Within DFT (PBEsol), rhombohedral Ge in R3̄m is found to have an elastic constant C11 of 114.2 GPa, an elastic constant C12 of 40.43 GPa, an elastic constant C13 of 75.89 GPa, an elastic constant C33 of 81.51 GPa and an elastic constant C44 of 12.73 GPa.
cubic MgFeIr₂ in Fm3̄m was studied in SevenNet-0 (machine-learned potential), where its elastic constant C11 equals 193.3 GPa, its elastic constant C12 equals 215.9 GPa and its elastic constant C44 equals 32.12 GPa.
Within SevenNet-l3i5 (machine-learned potential), rhombohedral Ba₂Pt in R3̄m is found to have an elastic constant C11 of 30.25 GPa, an elastic constant C12 of 3.79 GPa, an elastic constant C13 of -0.02 GPa, an elastic constant C33 of 0.07 GPa and an elastic constant C44 of 0.00 GPa.
cubic Pb₃SnO in Pm3̄m was studied in SevenNet-l3i5 (machine-learned potential), where its elastic constant C11 equals 93.56 GPa, its elastic constant C12 equals 52.00 GPa, its elastic constant C44 equals -0.90 GPa and its highest zone-centre vibration of the computed cell equals 50.67 cm⁻¹.